Computed values

the aqueous oxidation of the Si-H bond of SiH3-H by H2O2 with NH3, 3 further explicit waters, etchant at 1 mol/L, its parts already together, multistep oxidation | PBE0-D3(BJ)/SMD//B3LYP-D4 (remark: this method missed its lab check) | Gibbs free energy of activation ΔG‡ at 25 °C for the greatest climb from the reactants or any previously reached minimum: 96.1 kJ mol⁻¹ | log₁₀(k_TST/s⁻¹) per bond (25 °C, [preassociated etchant] = 1 M): -4.0
aqueous cleavage of the Si-O bond of SiH-O at a corner of the cage Si4O6, whose other corners bear H (a cluster model of hydrogen silsesquioxane) by F⁻, 3 additional explicit H₂O, etchant at 1 mol L⁻¹, associative reaction path | r2SCAN-D4/SMD//B3LYP-D4 (remark: this method missed its lab check; rough, as its top isn't a saddle) | Gibbs free energy of activation ΔG‡ at 25 °C for the greatest climb from the reactants or any previously reached minimum: 36.1 kJ mol⁻¹ | log10 of the pseudo-first-order Eyring rate constant per bond in s⁻¹ at 25 °C and 1 mol/L etchant: 6.5
aqueous-phase Si–H scission by OH⁻ in the Si(SiH3)3-H cluster model of Si, etchant 1 mol dm⁻³, 1 additional explicit solvent water, associative mechanism | r2SCAN-D4/SMD//B3LYP-D4 (remark: this method missed its lab check; with so few waters the barrier may be far off) | Gibbs free energy of activation ΔG‡ at 25 °C for the greatest climb from the reactants or any previously reached minimum: 47.5 kJ mol⁻¹ | log10 of the pseudo-first-order Eyring rate constant per bond in s⁻¹ at 25 °C and 1 mol/L etchant: 4.5
the aqueous cleavage of the Si-Ge bond of SiH(GeH3)(OH)-GeH3 (a cluster model of SiGe) by NH2O⁻, 3 further explicit waters, etchant at 1 mol/L, an alternative to the lowest path found, associative path | ωB97M-V/SMD//B3LYP-D4 (remark: this method missed its lab check; ωB97M-V's barriers for Ge and SiGe are far above those from measured etch rates) | Gibbs free energy of activation ΔG‡ at 25 °C for the greatest climb from the reactants or any previously reached minimum: 49.0 kJ mol⁻¹
aqueous-phase H2O2 oxidation of the Si(OH)3-Si(SiH3)3 cluster model of Si at its Si-Si bond, 3 additional explicit water molecules, 1 M etchant, stepwise oxidation | LC-ωPBE-D3(BJ)/SMD//B3LYP-D4 (remark: this method missed its lab check) | Gibbs free energy of activation ΔG‡ at 25 °C for the greatest climb from the reactants or any previously reached minimum: 114.2 kJ mol⁻¹ | log10 of the pseudo-first-order Eyring rate constant per bond in s⁻¹ at 25 °C and 1 mol/L etchant: -7.2
the aqueous cleavage of the Si-Si bond of SiH(NH2)2-SiH3 (a cluster model of silicon-rich nitride) by water, 3 further explicit waters, in pure water, associative path | LC-ωPBE-D3(BJ)/SMD//B3LYP-D4 (remark: this method missed its lab check) | Gibbs free energy of activation ΔG‡ at 25 °C for the greatest climb from the reactants or any previously reached minimum: 68.6 kJ mol⁻¹ | log10 of the reaction rate per bond in 1/s from the Eyring equation for pure water at 25 °C: 0.8
reaction of HF2⁻(aq) with the low-k SiOCH model cluster Si(OH)3-CH3 that cleaves the Si–C bond, 2 additional explicit H₂O, etchant at 1 mol L⁻¹, associative reaction path | r2SCAN-D4/SMD//B3LYP-D4 (remark: this method missed its lab check) | Gibbs free energy of activation ΔG‡ at 25 °C for the greatest climb from the reactants or any previously reached minimum: 138.4 kJ mol⁻¹ | log10 of the pseudo-first-order Eyring rate constant per bond in s⁻¹ at 25 °C and 1 mol/L etchant: -11.5
the aqueous cleavage of the Si-Si bond of SiH(SiH3)2-SiH3 (a cluster model of silicon) by F⁻, 4 further explicit waters, etchant at 1 mol/L, an alternative to the lowest path found, associative path | PBE0-D3(BJ)/SMD//B3LYP-D4 (remark: this method missed its lab check) | Gibbs free energy of activation ΔG‡ at 25 °C for the greatest climb from the reactants or any previously reached minimum: 125.5 kJ mol⁻¹
aqueous cleavage of the Ga-O bond of Ga(OH)2(H2O)-OZn(OH)(H2O)2 (a cluster model of an oxide of In, Ga, Zn or Sn, such as IGZO or ITO) by acid hydrolysis with H3O⁺, with 3 extra water molecules treated explicitly, 1 mol L⁻¹ etchant, via hydrolysis | LC-ωPBE-D3(BJ)/SMD//B3LYP-D4 (remark: this method missed its lab check; the metal has fewer neighbors than in many solids, so may react far more easily than its film; the metal may hold too few waters; ωB97M-V's barriers on metals are below measured ones; forms with a further bridge, which can be much lower, were left out) | Gibbs free energy of activation ΔG‡ at 25 °C for the greatest climb from the reactants or any previously reached minimum: 71.8 kJ mol⁻¹ | log10 of the pseudo-first-order Eyring rate constant per bond in s⁻¹ at 25 °C and 1 mol/L etchant: 0.2
H3PO4-mediated Si–N bond cleavage in the SiF3-NHSiH3 cluster model of SiN_x in water, 4 additional explicit water molecules, 1 M etchant, associative pathway, not the lowest path found | ωB97M-V/C-PCM//B3LYP-D4 (remark: this method missed its lab check; rough, as a constrained structure stands in for a saddle; ωB97M-V's Si-N barriers are far below those from measured etch rates) | Gibbs free energy of activation ΔG‡ at 25 °C for the greatest climb from the reactants or any previously reached minimum: 51.2 kJ mol⁻¹
Ge-Ge bond-breaking attack of NH2O⁻(aq) on the Ge(GeH3)3-GeH3 cluster model of germanium, 3 extra explicit H2O, [etchant] = 1 M, direct route, no adduct | ωB97M-V/C-PCM//B3LYP-D4 (remark: this method missed its lab check; ωB97M-V's barriers for Ge and SiGe are far above those from measured etch rates) | Gibbs free energy of activation ΔG‡ at 25 °C for the greatest climb from the reactants or any previously reached minimum: 135.1 kJ mol⁻¹ | log10 of the pseudo-first-order Eyring rate constant per bond in s⁻¹ at 25 °C and 1 mol/L etchant: -10.9
the aqueous oxidation of the Si-Si bond of SiH(SiH3)(OH)-SiH3 (a cluster model of silicon) by ClO⁻, 3 further explicit waters, etchant at 1 mol/L, one-step oxidation | ωB97M-V/SMD//B3LYP-D4 (remark: this method missed its lab check; only the oxidant's O transfer was searched, and its Cl transfer may be much faster) | Gibbs free energy of activation ΔG‡ at 25 °C for the greatest climb from the reactants or any previously reached minimum: 37.2 kJ mol⁻¹ | log10 of the pseudo-first-order Eyring rate constant per bond in s⁻¹ at 25 °C and 1 mol/L etchant: 6.3 | log10 of the bimolecular Eyring rate constant per bond (L mol⁻¹ s⁻¹, 25 °C, dilute limit): 6.3
the aqueous oxidation of the Si-Si bond of SiH(SiH3)2-SiH3 (a cluster model of silicon) by H2O2, 2 further explicit waters, etchant at 1 mol/L, an alternative to the lowest path found, one-step oxidation | PBE0-D3(BJ)/SMD//B3LYP-D4 (remark: this method missed its lab check) | Gibbs free energy of activation ΔG‡ at 25 °C for the greatest climb from the reactants or any previously reached minimum: 122.9 kJ mol⁻¹
aqueous-phase Si–Si bond scission by water (aided by NH3) in the Si(SiH3)2(OH)-SiH3 cluster model of Si, 3 extra explicit H2O, [etchant] = 1 M, direct route, no adduct | r2SCAN-D4/SMD//B3LYP-D4 (remark: this method missed its lab check) | Gibbs free energy of activation ΔG‡ at 25 °C for the greatest climb from the reactants or any previously reached minimum: 56.6 kJ mol⁻¹ | log10 of the pseudo-first-order Eyring rate constant per bond in s⁻¹ at 25 °C and 1 mol/L etchant: 2.9
Ge-Ge bond-breaking attack of NH2O⁻(aq) on the Ge(GeH3)2(OH)-GeH3 cluster model of germanium, 3 additional explicit H₂O, etchant at 1 mol L⁻¹, associative reaction path | LC-ωPBE-D3(BJ)/SMD//B3LYP-D4 (remark: this method missed its lab check; ωB97M-V's barriers for Ge and SiGe are far above those from measured etch rates) | Gibbs free energy of activation ΔG‡ at 25 °C for the greatest climb from the reactants or any previously reached minimum: 89.6 kJ mol⁻¹ | log10 of the pseudo-first-order Eyring rate constant per bond in s⁻¹ at 25 °C and 1 mol/L etchant: -2.9
aqueous cleavage of the Si-O bond of Si(OH)-O at a bridgehead of the cage Si(OSiH2O)3SiH (a cluster model of SiO2) by water, microsolvated by 3 additional waters, in pure water, associative channel, not the lowest located | PBE0-D3(BJ)/SMD//B3LYP-D4 (remark: this method missed its lab check; rough, as a constrained structure stands in for a saddle) | Gibbs free energy of activation ΔG‡ at 25 °C for the greatest climb from the reactants or any previously reached minimum: 93.0 kJ mol⁻¹